Ti–Ta–Ge–Nb–O glass (15.2 at.% Ti, 7.9 at.% Ta, 6.3 at.% Ge, 2.2 at.% Nb and 68.4 at.% O) by r2SCAN+rVV10 (remark: a learned potential made the glass) → density 5.096 g/cm³, Young's modulus 91.9 GPa, mean coordination of the cations 5.27, mean bond length 1.907 Å, formation energy -2.87 eV/atom
amorphous Fe66B18Hf16 by DFT-r2SCAN (remark: a learned potential made the glass) → density 9.209 g/cm³, mean coordination 12.0, mean bond length 2.580 Å, formation energy -0.0266 eV/atom
GeSeS glass (atomic ratio Ge:Se:S = 23:46:31) by DFT-r2SCAN (remark: a learned potential made the glass) → static dielectric constant 6.63
amorphous Si51La31Y18 oxynitride with 37% N by DFT-HSE06 (remark: a learned potential made the glass) → theoretical gap with tail states 4.16 eV
In–Ga–W–Zn–O glass (14.8 at.% In, 8.5 at.% Ga, 7.1 at.% W, 6.7 at.% Zn and 62.9 at.% O) by r2SCAN with HSE06's shift (remark: a learned potential made the glass) → theoretical Tauc gap 3.43 eV, refractive index at 633 nm 2.037
amorphous Sn50Al37Zn13 oxide by r2SCAN+rVV10 (remark: a learned potential made the glass) → density 5.480 g/cm³, Young's modulus 141 GPa, mean coordination of the cations 5.27, mean bond length 1.976 Å, formation energy -2.23 eV/atom
amorphous Ga30Sb11Se59 by r2SCAN+rVV10 (remark: a learned potential made the glass) → density 4.897 g/cm³, Young's modulus 30.8 GPa, mean coordination 3.07, mean bond length 2.499 Å, formation energy -0.493 eV/atom
Si–Al–O glass (23.9 at.% Si, 11.3 at.% Al and 64.8 at.% O) by DFT-HSE06 (remark: a learned potential made the glass) → theoretical gap with tail states 5.87 eV
amorphous Si66Al17B17 oxynitride with 32% N by r2SCAN with HSE06's shift (remark: a learned potential made the glass) → theoretical Tauc gap 5.67 eV, refractive index at 633 nm 1.644
GeAsTeSe glass (atomic ratio Ge:As:Te:Se = 47:14:31:8) by r2SCAN with HSE06's shift (remark: a learned potential made the glass) → refractive index at 1550 nm 4.329
Si–Zr–Ca–O–N glass (25.4 at.% Si, 9.8 at.% Zr, 3.9 at.% Ca, 34.1 at.% O and 26.8 at.% N) by r2SCAN with HSE06's shift (remark: a learned potential made the glass) → theoretical Tauc gap 3.73 eV, refractive index at 633 nm 1.975
Zr–Hf–Ta–O glass (15.7 at.% Zr, 9 at.% Hf, 7.4 at.% Ta and 67.9 at.% O) by DFT-r2SCAN (remark: a learned potential made the glass) → static dielectric constant 21.8
La–Nb–Hf–O glass (19.3 at.% La, 12.4 at.% Nb, 2.8 at.% Hf and 65.5 at.% O) by r2SCAN+rVV10 (remark: a learned potential made the glass) → density 5.983 g/cm³, Young's modulus 84.9 GPa, mean coordination of the cations 6.65, mean bond length 2.302 Å, formation energy -3.47 eV/atom
amorphous Si43N27C21H9 at 2.429 g/cm³ by r2SCAN+rVV10 (remark: a learned potential made the glass) → pressure -8.9 GPa
Si13.3Hf11.7Zr8.3O66.7 glass by r2SCAN+rVV10 (remark: a learned potential made the glass) → density 5.412 g/cm³, Young's modulus 92.6 GPa, mean coordination of the cations 5.23, mean bond length 1.961 Å, formation energy -3.35 eV/atom
GeSbSeS glass (atomic ratio Ge:Sb:Se:S = 13:8:59:20) by r2SCAN+rVV10 (remark: a learned potential made the glass) → density 4.006 g/cm³, Young's modulus 13.9 GPa, mean coordination 2.36, mean bond length 2.378 Å, formation energy -0.0838 eV/atom
La–Zr–Si–O–N glass (22.3 at.% La, 13.2 at.% Zr, 5.8 at.% Si, 33.5 at.% O and 25.3 at.% N) by DFT-r2SCAN (remark: a learned potential made the glass) → static dielectric constant 24.3
Ti25.8Ta6.5O67.7 glass by DFT-r2SCAN (remark: a learned potential made the glass) → static dielectric constant 30.3
amorphous Ge20Sn6Te74 by r2SCAN with HSE06's shift (remark: a learned potential made the glass; this method failed a lab check: Tauc gap, between like materials) → theoretical Tauc gap 0.570 eV
In–Zn–Si–O glass (25.4 at.% In, 10.2 at.% Zn, 5.3 at.% Si and 59 at.% O) by DFT-r2SCAN (remark: a learned potential made the glass) → static dielectric constant 13.3
Hf–Ti–Al–O glass (17 at.% Hf, 13.2 at.% Ti, 3.7 at.% Al and 66 at.% O) by DFT-r2SCAN (remark: a learned potential made the glass) → static dielectric constant 21.9
Bi–Zr–Hf–O glass (12.8 at.% Bi, 12.4 at.% Zr, 10.3 at.% Hf and 64.5 at.% O) by r2SCAN+rVV10 (remark: a learned potential made the glass) → density 7.783 g/cm³, Young's modulus 94.6 GPa, mean coordination of the cations 5.89, mean bond length 2.174 Å, formation energy -2.92 eV/atom
amorphous Ge35As20Se45 by r2SCAN with HSE06's shift (remark: a learned potential made the glass; this method failed a lab check: Tauc gap, between like materials) → theoretical Tauc gap 1.08 eV
amorphous Hf54Nb17Si17Sr12 oxide by r2SCAN+rVV10 (remark: a learned potential made the glass) → density 6.757 g/cm³, Young's modulus 104 GPa, mean coordination of the cations 6.00, mean bond length 2.108 Å, formation energy -3.41 eV/atom